DFT results

crystal; space group; functional; bulk modulus [GPa]
CsZnCdBO3Cl2; R3; MACE-MPA-0+D3(BJ) (machine-learned potential); 32
Ti2NiAl3; R-3m; DFT (PBEsol); 137
LaPtAl4Ge2; R-3m; HSE06 hybrid DFT; 93
TiSi4C5; I-4m2; DFT (PBEsol); 208
Rb2AuBr3Cl; Amm2; MACE-MPA-0 (machine-learned potential); 8
ZrPtSi; Pnma; DFT (PBEsol); 200
ZrNbAs2; P63mc; SevenNet-l3i5 (machine-learned potential); 135
PtPdAg4; Pmmm; EAM (force field); 144
Hf2AuB2; Cmmm; PET-OMAD-S (machine-learned potential); 172
ordered Mg0.25Hg0.5Zn0.25Te; R3m; DFT (PBEsol); 42
ScTaN2O; Fmm2; DFT (PBEsol); 122
ordered Sc0.25In0.25Al0.5N; P2/m; MACE-MPA-0+D3(BJ) (machine-learned potential); 225